First-principles data

r2SCAN run on Rb₂RuCl₅Br in I4mm, #107 (remark: doubtful: the run may have ended in a false, metastable or unconverged electronic or spin state) finished: D(E) averaged from about 0.2 eV below to about 0.2 eV above E_F = 0.495 states/eV per atom, spin polarization around the Fermi energy = -100 %